Simulation summary

Formula & Space group & Case & Theory & Remark & Result \\
\hline
ordered Hf0.5Zr0.5O2 & Pc, #7 & La dopant on a Hf site (La(Hf)), polar orthorhombic phase, Hf and Zr in alternate (001) planes, charge -1, atom: O with 2 Zr at 2.11 to 2.24 Å, 1 Hf at 2.15 Å and 1 La at 2.43 Å, 2.4 Å from the defect & r2SCAN & - & net Bader charge on O in the ground state -1.35 e; Bader charge difference Δq of O (defective minus pristine crystal) -0.01 e \\
OH-terminated α-cristobalite SiO2(101) bearing 4.9 single Si–OH groups per square nanometer & - & surface O atom (bonded to H and Si, and to Al of the adsorbate; donating an H bond to O; 0.1 Å below the adsorbate-free surface's top heavy atom) beside the adsorbed product of the step O-SiMe3* + AlMe3 → O-AlMe2* + SiMe4 (earlier: SiMe3(NMe2) binds at O-H and loses NMe2 as HNMe2), adsorbed at a surface density of 0.61 × 10¹⁴ per cm² & r2SCAN on r2SCAN+rVV10 geometries & the product may have lower forms & O Bader charge (ground state) -1.53 e; Q_Bader of O (final state, incl. core-hole charge) -0.93 e \\